Calculated properties

When the CH2NC(CH3)NC* + O* → CHNC(CH3)NC* + OH* step on the (10-15) surface of Ru is calculated with r²SCAN+rVV10//rev-vdW-DF2 (remark: the same calculation in rev-vdW-DF2 missed its lab check), the activation energy E_a (reference: reactants adsorbed separately) is 1.74 eV.

When the MoOCl3* + Al* → MoOCl2* + AlCl* step on the (110) surface of Mo is calculated with rev-vdW-DF2 (remark: this method missed its lab check; the saddle is mainly another motion than the bond's breaking; further bonds break past the saddle), the activation energy E_a (reference: reactants adsorbed separately) is 0.48 eV.